According to HSE06 ΔSCF on r2SCAN+rVV10 geometries, a Si atom (in C3H9Si; bonded to 3 C, and to As of the surface) of the adsorbed product of the step SiMe3(NMe2) → SiMe3* + NMe2* on clean InAs(110) (coverage 0.64 per nm²) (remark: not checked against measurements; the product may have lower forms) has a Si 2p3/2 BE shift relative to gas-phase TMSDMA (Si bonded to N and 3 C) of -0.95 eV.
At the RPBE ΔSCF on r2SCAN+rVV10 geometries level, a Si atom (bonded to C and 3 Cl) of intact adsorbed Si(nPr)Cl3 on pristine W(110) (coverage 0.88 per nm²) (remark: not checked against measurements; at best metastable, as a reacted form is lower) shows a core-level Si 2p3/2 binding-energy shift (relative to Si bonded to C and 3 Cl in gaseous Si(nPr)Cl3, after adding the adsorbate-free surface's work function) of -1.39 eV.
At the PBEsol ΔSCF on r2SCAN+rVV10 geometries level, a Si atom (in Cl2Si; bonded to 2 Cl, and to 3 O of the surface) of the adsorbed product of the step O-H* + O-SiCl3* → (O)2SiCl2* + HCl (earlier: SiCl4 binds at O-H and loses Cl as HCl) on hydroxylated α-Al2O3(0001), with 15.3 bridging OH per nm² (coverage 0.73 per nm²) (remark: not checked against measurements; the product may have lower forms) shows a ΔBE(Si 2p3/2) vs. gas-phase SiCl4 (reference Si bonded to 4 Cl) of -3.25 eV.
According to HSE06 ΔSCF on r2SCAN+rVV10 geometries, a Si atom (bonded to N and 3 C) of intact adsorbed SiMe3(NMe2) on clean In2O3(111) (bixbyite, space group Ia-3) (coverage 0.56 per nm²) (remark: not checked against measurements) has a Si 2p3/2 BE shift relative to gas-phase TMSDMA (Si bonded to N and 3 C) of 0.45 eV.
At the r2SCAN ΔSCF on r2SCAN+rVV10 geometries level, a Si atom (in C8H21N2Si; bonded to H and 2 N, and to O of the surface) of reacted SiH2(NEt2)2 (split into C8H21N2Si (on O) and H (on Mo)) on Mo(110) surface with a 1/2 ML (2×1) oxygen overlayer in threefold sites (coverage 0.55 per nm²) (remark: not checked against measurements; other products may be lower) shows a core-level Si 2p3/2 binding-energy shift (relative to Si bonded to 2 H and 2 N in gaseous SiH2(NEt2)2, after adding the adsorbate-free surface's work function) of 0.22 eV, an initial-state part of the Si 2p3/2 shift (relative to Si bonded to 2 H and 2 N in gaseous SiH2(NEt2)2, after adding the adsorbate-free surface's work function) of 1.87 eV and a final-state (screening) part of the Si 2p3/2 shift (relative to Si bonded to 2 H and 2 N in gaseous SiH2(NEt2)2, after adding the adsorbate-free surface's work function) of -1.65 eV.
According to r2SCAN ΔSCF on r2SCAN+rVV10 geometries, a Si atom (in C4H13N2Si; bonded to H and 2 N, and to N of the surface) of the adsorbed product of the step N-SiH2(NHtBu)* + NH2 → N-SiH(NH2)(NHtBu)* + H (earlier: SiH2(NHtBu)2 binds at N-H and loses NHtBu as tBuNH2) on (0001) surface of β-Si3N4 with NH2 and NH coverages of 6.0 and 6.0 nm⁻² (coverage 0.67 per nm²) (remark: not checked against measurements; the product may have lower forms) has a core-level Si 2p3/2 binding-energy shift (relative to Si bonded to 2 H and 2 N in gaseous SiH2(NHtBu)2) of -1.15 eV, an initial-state part of the Si 2p3/2 shift (relative to Si bonded to 2 H and 2 N in gaseous SiH2(NHtBu)2) of -0.25 eV and a final-state (screening) part of the Si 2p3/2 shift (relative to Si bonded to 2 H and 2 N in gaseous SiH2(NHtBu)2) of -0.90 eV.
According to HSE06 ΔSCF on r2SCAN+rVV10 geometries, a Si atom (in H4Si2; bonded to 2 H and Si, and to N of the surface; one of 2 alike) of reacted Si2H6 (split into H4Si2 (on N) and 2 × H (on Al)) on bare AlN(10-10) (coverage 1.08 per nm²) (remark: not checked against measurements; other products may be lower) has a Si 2p3/2 core-level shift (CLS) from the line of Si with bonds to 3 H and to Si in gas-phase Si2H6 of -0.36 eV.
According to r2SCAN ΔSCF on r2SCAN+rVV10 geometries, a Si atom (bonded to 3 H and Cl, and to O of the surface) of intact adsorbed SiH3Cl on amorphous HfO2 surface at a coverage of 6.7 OH per nm² (coverage 0.84 per nm²) (remark: not checked against measurements; one small patch, and a learned potential made the glass; at best metastable, as a reacted form is lower) has a Si 2p3/2 binding energy shift relative to Si bonded to 3 H and Cl in gas-phase SiH3Cl of -2.35 eV, a ΔEIS(Si 2p3/2) vs. Si bonded to 3 H and Cl in gaseous SiH3Cl of -0.56 eV and a screening contribution to the Si 2p3/2 CLS relative to gas-phase SiH3Cl (Si bonded to 3 H and Cl) of -1.79 eV.
According to PBEsol ΔSCF on r2SCAN+rVV10 geometries, a Si atom (in C6H16NSi; bonded to 2 H and N, and to O of the surface) of reacted SiH3(NiPr2) (split into C6H16NSi (on O) and H (on Zn)) on ZnO(0001) (wurtzite, hydroxylated, 5.6 bridging OH/nm²) (coverage 0.92 per nm²) (remark: not checked against measurements; the slab has an unscreened polarization field; other products may be lower) has a Si 2p3/2 binding energy shift relative to Si bonded to 3 H and N in gas-phase SiH3(NiPr2) of -2.13 eV.
According to PBEsol ΔSCF on r2SCAN+rVV10 geometries, a Si atom (bonded to 3 C and Cl) of intact adsorbed SiMe3Cl on bare InP(110) (coverage 0.68 per nm²) (remark: not checked against measurements) has a ΔBE(Si 2p3/2) vs. Si bonded to 3 C and 1 Cl in Me3SiCl(g) of -0.36 eV.
According to r2SCAN ΔSCF on r2SCAN+rVV10 geometries, a Si atom (in C8H21N2Si; bonded to H and 2 N, and to O and Cu of the surface) of reacted SiH2(NEt2)2 (split into C8H21N2Si (on Cu and O) and H (on Cu)) on clean Cu2O(111) (coverage 0.81 per nm²) (remark: not checked against measurements; another termination may be more stable; the surface is metastable, as it has a lower form; includes a rearrangement of the slab; other products may be lower) has a ΔEB Si 2p3/2 relative to SiH2(NEt2)2 in the gas phase, Si with 2 H and 2 N neighbours of 0.74 eV, an initial-state part of the Si 2p3/2 shift (relative to Si bonded to 2 H and 2 N in gaseous SiH2(NEt2)2) of 2.43 eV and a final-state (screening) part of the Si 2p3/2 shift (relative to Si bonded to 2 H and 2 N in gaseous SiH2(NEt2)2) of -1.69 eV.
According to r2SCAN ΔSCF on r2SCAN+rVV10 geometries, a Si atom (in C6H18N3Si; bonded to 3 N, and to Pt of the surface) of reacted SiH(NMe2)3 (split into C6H18N3Si (on Pt) and H (on Pt)) on pristine Pt(111) (coverage 0.94 per nm²) (remark: not checked against measurements; other products may be lower) has a core-level Si 2p3/2 binding-energy shift (relative to Si bonded to H and 3 N in gaseous SiH(NMe2)3, after adding the adsorbate-free surface's work function) of 0.67 eV, an initial-state part of the Si 2p3/2 shift (relative to Si bonded to H and 3 N in gaseous SiH(NMe2)3, after adding the adsorbate-free surface's work function) of 3.24 eV and a final-state (screening) part of the Si 2p3/2 shift (relative to Si bonded to H and 3 N in gaseous SiH(NMe2)3, after adding the adsorbate-free surface's work function) of -2.57 eV.
According to RPBE ΔSCF on r2SCAN+rVV10 geometries, a Si atom (bonded to 2 Cl, and to N and Ti of the surface) of intact adsorbed SiCl2 on clean TiN(100) (coverage 0.86 per nm²) (remark: not checked against measurements) has an EB(Si 2p3/2) + Φ(adsorbate-free surface) − EB(Si 2p3/2 of Si bonded to 2 Cl in gas-phase SiCl2) of -5.37 eV.
At the PBEsol ΔSCF on r2SCAN+rVV10 geometries level, a Si atom (in SiH; bonded to H, and to 3 Pd of the surface) of reacted SiH4 (split into SiH (on Pd) and 3 × H (on Pd)) on pristine Pd(111) (coverage 0.95 per nm²) (remark: not checked against measurements; other products may be lower) shows an EB(Si 2p3/2) + Φ(adsorbate-free surface) − EB(Si 2p3/2 of Si bonded to 4 H in gas-phase SiH4) of -2.11 eV.
According to PBEsol ΔSCF on r2SCAN+rVV10 geometries, a Si atom (in C4H13N2Si; bonded to H and 2 N, and to Ge of the surface) of the adsorbed product of the step Ge-H* + SiH(NMe2)3 → Ge-SiH(NMe2)2* + HNMe2 on Ge(100)-(2×1), with one H on each dimer atom (coverage 0.78 per nm²) (remark: not checked against measurements; the product may have lower forms) has a Si 2p3/2 core-level shift relative to Si bonded to H and 3 N in gas-phase SiH(NMe2)3 of -1.15 eV.
According to r2SCAN ΔSCF on r2SCAN+rVV10 geometries, a Si atom (in Cl3Si; bonded to 3 Cl, and to O of the surface) of the adsorbed product of the step Si2Cl6 → SiCl3* + SiCl3* (SiCl3 = trichlorosilyl) on bare rutile TiO2(110) (coverage 0.87 per nm²) (remark: not checked against measurements; the product may have lower forms) has a Si 2p3/2 core-level shift (CLS) from the line of Si with bonds to 3 Cl and to Si in gas-phase Si2Cl6 of -0.37 eV, a Si 2p3/2 BE shift due to initial-state effects (ref. Si bound to 3 Cl and Si in Si2Cl6 vapour) of 0.51 eV and a core-hole screening contribution to the Si 2p3/2 binding energy shift with respect to Si bound to 3 Cl and another Si in gaseous Si2Cl6 of -0.88 eV.
According to PBEsol ΔSCF on r2SCAN+rVV10 geometries, a Si atom (in H5O3Si2; bonded to H, O and Si, and to O of the surface) of the adsorbed product of the step O-SiH2(SiH3)* + O3 → O-SiH(SiH3)(OOOH)* (earlier: Si3H8 binds at O-H and loses SiH3 as SiH4) on α-cristobalite SiO2(101) with 4.9 single silanols per nm² (coverage 0.61 per nm²) (remark: not checked against measurements; the product may have lower forms) has a core-level Si 2p3/2 binding-energy shift (relative to Si bonded to 2 H and 2 Si in gaseous Si3H8) of 0.96 eV.
According to PBEsol ΔSCF on r2SCAN+rVV10 geometries, a Si atom (bonded to 2 H and 2 I, and to N of the surface) of intact adsorbed SiH2I2 on clean, distorted cubic TaN(100) surface (coverage 0.65 per nm²) (remark: not checked against measurements; the thin slab distorts; the surface is metastable, as it has a lower form; the slab is probably too thin, so it may be 0.4 eV off; at best metastable, as a reacted form is lower) has a Si 2p3/2 CLS (reference: Si bonded to 2 H and 2 I in SiH2I2 gas, adsorbate-free surface WF added) of -2.81 eV.
At the PBEsol ΔSCF on r2SCAN+rVV10 geometries level, a Si atom (in Cl2HSi; bonded to H and 2 Cl, and to Al of the surface) of reacted SiHCl3 (split into Cl2HSi (on Al) and Cl (on Al)) on bare Al(111) (coverage 0.91 per nm²) (remark: not checked against measurements; other products may be lower) shows a ΔBE(Si 2p3/2) vs. Si bonded to H and 3 Cl in SiHCl3(g) (adsorbate-free surface work function added) of -4.22 eV.
At the PBEsol ΔSCF on r2SCAN+rVV10 geometries level, a Si atom (bonded to N and 3 C) of intact adsorbed SiMe3(NMe2) on clean In0.5Ga0.5As(110) (coverage 0.69 per nm²) (remark: not checked against measurements; the alloy is an ordered stand-in) shows a Si 2p3/2 BE shift relative to gas-phase TMSDMA (Si bonded to N and 3 C) of 0.15 eV.
According to PBEsol ΔSCF on r2SCAN+rVV10 geometries, a Si atom (bonded to 2 F, and to O and Ru of the surface) of intact adsorbed SiF2 on Ru(0001), with a quarter layer of O in hcp hollows (2×2) (coverage 0.99 per nm²) (remark: not checked against measurements; a bond of the surface opens) has an EB(Si 2p3/2) + Φ(adsorbate-free surface) − EB(Si 2p3/2 of Si bonded to 2 F in gas-phase SiF2) of -4.01 eV.
At the RPBE ΔSCF on r2SCAN+rVV10 geometries level, a Si atom (in C6H16NSi; bonded to 2 H and N, and to 4 Cu of the surface) of reacted SiH3(NiPr2) (split into C6H16NSi (on Cu) and H (on Cu)) on pristine Cu(100) (coverage 0.99 per nm²) (remark: not checked against measurements; other products may be lower) shows a ΔBE(Si 2p3/2) vs. Si bonded to 3 H and N in SiH3(NiPr2)(g) (adsorbate-free surface work function added) of -1.81 eV.
At the r2SCAN ΔSCF on r2SCAN+rVV10 geometries level, a Si atom (in C3H9Si; bonded to 3 C, and to Si of the surface) of reacted SiMe3F (split into C3H9Si (on Si and Ti) and F (on Ti)) on pristine (001) facet of C54-type TiSi2 (coverage 0.64 per nm²) (remark: not checked against measurements; the thin slab distorts; the surface is metastable, as it has a lower form; other products may be lower) shows a core-level Si 2p3/2 binding-energy shift (relative to Si bonded to F and 3 C in gaseous SiMe3F, after adding the adsorbate-free surface's work function) of -3.25 eV, an initial-state part of the Si 2p3/2 shift (relative to Si bonded to F and 3 C in gaseous SiMe3F, after adding the adsorbate-free surface's work function) of -0.31 eV and a final-state (screening) part of the Si 2p3/2 shift (relative to Si bonded to F and 3 C in gaseous SiMe3F, after adding the adsorbate-free surface's work function) of -2.94 eV.